Simulation summary

An O atom (bonded to 3 In and 1 Zn; 3.36 Å from the defect) at interstitial H (charge +1; as a hydroxyl; nearest metals Zn at 2.5 Å, In at 2.6 Å, In at 2.6 Å, Zn at 2.7 Å and In at 2.8 Å) in amorphous InZnO_x (In/Zn = 2/1) was studied in r²SCAN (remark: not checked against measurements; a learned potential made the glass; without the cell's charged background, about 0.2 eV higher per unit of positive charge; with the core hole its sign may differ), where its initial-state contribution to the O 1s binding energy shift from the average over O atoms in the defect-free film equals 0.41 eV and its defect-induced initial-state shift in the O 1s binding energy of the same atom equals 0.03 eV.
Within r²SCAN ΔSCF on r²SCAN+rVV10 geometries, an O atom (in C9H21O3Ti; bonded to C and Ti; one of 3 alike) of the adsorbed product of the step O-SiMe3* + Ti(OiPr)4 → O-Ti(OiPr)3* + SiMe3(OiPr) (earlier: SiMe3(NMe2) binds at O-H and loses NMe2 as HNMe2) on α-cristobalite SiO2(101) with 4.9 single silanols per nm² (coverage 0.61 per nm²) (remark: not checked against measurements; the product may have lower forms) is found to have an O 1s CLS relative to the O bonded to C and Ti in gas-phase titanium(IV) isopropoxide, Ti(OiPr)4 of 0.77 eV, an initial-state part of the O 1s shift (relative to O bonded to C and Ti in gaseous Ti(OiPr)4) of 1.37 eV and a final-state (screening) part of the O 1s shift (relative to O bonded to C and Ti in gaseous Ti(OiPr)4) of -0.60 eV.
Within rev-vdW-DF2, SiH$_2$I adsorbed on Si-terminated TaSi$_2$(10-12) precovered with 15.7 F per nm² (cell cross-section 1.53 nm^2) (remark: the surface itself rearranges; the layer rearranges into a lower form than its reference; the layer has a lower arrangement that the search missed; the search may have missed a lower arrangement of the layer; may include a further rebuilding of the surface) is found to have a Bader charge on the adsorbate (net) of 0.29 e, an adsorbate-induced work function change of -0.23 eV and a highest harmonic vibrational frequency of the adsorbate of 2224 cm^-1.
Within PBEsol, a 2-atom Nb cluster on θ-TaN(0001) with a full layer of NH in the sites of the next N (most stable configuration found, no reaction with the surface) (remark: the same calculation in r2SCAN+rVV10 missed its lab check; rests on an intact structure that is metastable against reacting with the surface; an idealized termination) is found to have a per-atom dissociation energy of the supported cluster into isolated adatoms of -0.21 eV, an E$_{detach}$ (one atom to an isolated adatom) of -0.43 eV and an energy per atom above the bulk-metal reference of 2.02 eV.
Within r²SCAN, a defect pair of Cl at the O position and Mg at the Zr position in m-ZrO$_2$ (defect charge -1, O site with CN = 3, host d(O–Zr) = 2.05–2.16 Å) is found to have an average partial charge from Bader analysis of 2 oxygen atoms 2.2 Å away from the defect center of -1.32 e, a Bader charge on a single O atom at 2.4 Å from the defect centre of -1.39 e, a Bader charge on a single O atom at 2.6 Å from the defect centre of -1.31 e, a Bader charge on a single O atom at 2.7 Å from the defect centre of -1.39 e, a Bader charge on a single O atom at 3.1 Å from the defect centre of -1.38 e and an average partial charge from Bader analysis of 2 zirconium atoms 3.2 Å away from the defect center of 2.63 e.
An S atom (in SH; bonded to H, and to Si of the surface; donating an H bond to N) of the adsorbed product of the step NH2* + H2S → SH* + NH3 on (10-10)-oriented β-Si$_3$N$_4$ with surface concentrations of 4.5 × 10¹⁴ NH$_2$/cm² and 4.5 × 10¹⁴ NH/cm² (adsorbed at a surface density of 0.76 × 10¹⁴ per cm²) was studied in HSE06 ΔSCF on r²SCAN+rVV10 geometries (remark: its lab check passed, but had no case like this; the product may have lower forms), where its S 2p3/2 binding energy (referenced to the vacuum level of the adsorbate-free surface, calibrated to one measured line) equals 166.10 eV.
Within r²SCAN+rVV10, a β-Ga$_2$O$_3$(100) slab in vacuum (6 cation layers, bulk space group C2/m) (hkl for a, b, c = 12.2, 3.0, 5.8 Å, (2×1) lateral supercell, no adsorbates, 1 Sc_Ga in each 35 Å² surface cell, dopants mid-film) (remark: not checked against measurements) is found to have a solution energy (taking up bixbyite Sc2O3 and giving off β-Ga2O3) of 0.336 eV per Sc and a size of the change in the vacuum-level discontinuity caused by doping of 0.16 eV.
The reaction H(g) + CH3* → CH4(g) (abstraction by a radical) at a surface C atom on otherwise H-passivated C(111) diamond surface (with an H-terminated C neighbour, 0.88 nm² supercell) was studied in ωB97M-V//r²SCAN+rVV10 (remark: r2SCAN+rVV10 missed its lab check on barriers), where its forward reaction barrier from the adsorbed state equals 1.36 eV, its TS energy vs. separated reactants equals 1.38 eV and its reverse reaction barrier relative to the adsorbed product state equals 2.48 eV.
Within TASK on r²SCAN geometries, germanium (space group Fd-3m) substitutionally doped with beryllium to 3.4×10²⁰ atoms/cm³ (0.781 atomic percent) (periodic dopants in charge state q = 0, undoped lattice parameters from r2SCAN, w/o SOC, CB edge taken as E$_c$(L)) (remark: not checked against measurements) is found to have a doping-induced shift of the lowest level of the split conduction band edge of 0.036 eV, a CB-edge spectral weight in the lowest split level of 74 %, an energy of the second-lowest split conduction-band-edge level in the doped crystal relative to the undoped edge of 0.098 eV and a spectral weight carried by the second-lowest level arising from the conduction-band-edge splitting of 20 %.
A Zn atom (bonded to 5 O; 2.32 Å from the defect) at an O vacancy holding one H (charge +1; as H on metal; the missing O was bonded to 2 In, 1 Ga and 1 Zn; nearest metals Ga at 1.8 Å, Zn at 2.3 Å, In at 2.6 Å, In at 2.9 Å and In at 3.1 Å) in amorphous phase of In-Ga-Zn-O with 3:1:1 cation stoichiometry was studied in r²SCAN (remark: not checked against measurements; a learned potential made the glass; without the cell's charged background, about 0.2 eV higher per unit of positive charge; with the core hole its sign may differ), where its initial-state contribution to the Zn 1s binding energy shift from the average over Zn atoms in the defect-free film equals 0.29 eV and its defect-induced initial-state shift in the Zn 1s binding energy of the same atom equals 0.24 eV.
A neutral P atom on N's site in clean AlN(000-1)-(2×2) with Al adatoms (periodic surface cell, 1.00 nm²) was studied in ωB97M-V//r²SCAN+rVV10 (remark: r2SCAN+rVV10 missed its lab check), where its E$_{seg}$ (atomic layer 5 → adatom-bearing site in layer 1, negative = favorable) equals -2.67 eV, its segregation energy from the fifth atomic layer to a threefold site in the top atomic layer (negative if favorable) equals -2.00 eV and its segregation energy from the fifth to the third atomic layer (negative if favorable) equals -1.58 eV.
Within HSE06, a defect pair of P at the Si position and P at the Si position in tetragonal HfSiO$_4$ (I4$_1$/amd, No. 141) (charge -1, spin 1/2, about C1 symmetry, nucleus: P with 3 O at 1.55 to 1.58 Å and 1 P at 2.23 Å, part of the defect, 2.23 Å from the atom with the most spin) (remark: this charge is never the stable one) is found to have a site spin magnetisation (Voronoi-cell integration) of 0.069 electrons, a net s-electron spin within the atom's projector augmented-wave sphere of 0.026 electrons, an atomic p spin population ρ$_p$ (PAW sphere) of 0.031 electrons and an integrated d spin density inside the atomic PAW sphere of 0.003 electrons.